Simulation summary

the reaction AlH(Cp)* → AlH* + (Cp)* on Al-terminated D023-ZrAl3(110) was studied in rev-vdW-DF2, where its Al-C distance in the transition state (breaking bond) equals 2.42 Å, its magnitude of the transition state's imaginary frequency (rigid slab) equals 24 cm-1, its net Bader charge on the adsorbate in the transition state equals -0.70 e and its zero-point correction to the forward barrier equals -0.04 eV.
the fragmentation of surface-bound AlH(CH₃)₂ into surface-bound AlH(CH₃) and CH₃ on aluminum-terminated RuAl(100) with 14.9 predeposited aluminum atoms per square nanometer (1.07 nm² cell) was studied in rev-vdW-DF2 (remark: the barrier may be too high, as the path starts above the reactants' lowest state; the layer is metastable; further bonds break past the saddle), where its Al-C distance in the transition state (breaking bond) equals 2.71 Å, its magnitude of the transition state's imaginary frequency (rigid slab) equals 93 cm-1, its net Bader charge on the adsorbate in the transition state equals -1.17 e and its zero-point correction to the forward barrier equals -0.01 eV.